Calculated properties

Calculations on the scandium–vacancy complex (Sc_{Mg}–V_{Mg}) in MgO (charge +1, spin 1, about C2v symmetry, nucleus: Mg with 6 O at 2.00 to 2.23 Å, 2.23 Å from the atom with the most spin, mean of 2 alike) with HSE06 (remark: HSE06, which gave the structure, may spread the hole too far) yield a ²⁵Mg NQCC of 5.51 MHz, an asymmetry of the EFG tensor of 0.09, a Voronoi atomic spin population ρ of 0.007 electrons, an atomic s spin population ρs (PAW sphere) of -0.002 electrons, a p contribution to the site's PAW-sphere spin magnetisation of 0.001 electrons and a d-orbital spin population in the atom's PAW sphere of 0.002 electrons.